r2SCAN predicts that a Ga atom (with a share of the trapped electrons; neighbours O at 1.85, 1.95 and 2.01 Å; nearest metal In at 2.55 Å; 2.34 Å from the defect) at an O vacancy holding one H (charge -1; as H on metal; the missing O was bonded to 2 In, 1 Ga and 1 Zn; nearest metals In at 1.7 Å, Zn at 2.2 Å, Ga at 2.3 Å, In at 3.1 Å and Ga at 3.4 Å) in amorphous In-Ga-Zn oxide (In:Ga:Zn = 2:3:1) (remark: such values missed their lab check; a learned potential made the glass; it may ionize in a larger cell; metals trap two of the electrons, and in HSE06 such forms are almost never as stable as charge +1) has a quadrupole coupling C_Q of ⁷¹Ga of -26.4 MHz and a field-gradient asymmetry η of 0.42.